First-principles data

* CuTi2S4 [I41/amd], Fe substituting for Cu, 1 in 4: PET-OMat-S (machine-learned potential) substitutional energy 0.6 eV
* MgLiBi [#216]: DFT (PBE) unit-cell parameter a 6.557 Å, crystal density 5.659 g/cm3; vs lab value: a = 6.73 Å (MgAgAs type)
* HfZrTiN3 [#107], neutral titanium monovacancy, 30-atom supercell, elemental reference states: DFT (PBEsol) formation enthalpy 2.4 eV
* Pb [#225]: DFT (PBEsol) electronic density of states near the Fermi level (within about 0.2 eV) 0.491 states/eV per atom, average electron speed at the Fermi level 14.29 10⁵ m/s
* Ru2Ni(11-20) slab [#164], 6.6 Å thick layer: DFT (PBEsol) surface formation energy 2.9 J m-2
* zinc-blende InSb: DFT (LDA) (remark: doubtful: it includes the strain energy of another functional's geometry) heat of formation -0.1 eV per atom; vs lab value: formation enthalpy = -30.5 kJ/mol, or -0.158 eV/atom (zincblende, 300 K)
* SnGeSb4Se4Te4 [#8]: optB88-vdW volume per atom 31 A^3/atom
* BAl2P2As [Imm2], (100) surface, 7.3 Å film: PBE+D3(BJ) (remark: doubtful: it includes the strain energy of another functional's geometry) surface formation energy 1.1 J m-2
* wurtzite AlN(11-20) slab, 9.4 Å thick layer: DFT (PBE) valence band maximum below the vacuum level 5.8 eV; vs lab value: AlN (P63mc): ionisation energy = 9.5 eV (air-exposed epitaxial film, unchanged after sputter and anneal, synchrotron ARUPS)
* WTeS [#12], isolated sheet, 1 layer thick: HSE06@PBE CBM depth below vacuum 3.2 eV
* CsKAg2TiTe4 [#28]: SCAN hole effective mass (harmonic mean over directions) 0.421 m_0
* VSb2 [I4/mcm], (101) surface, 6.3 Å film: PET-OMat-S (machine-learned potential) surface formation energy 0.7 J m-2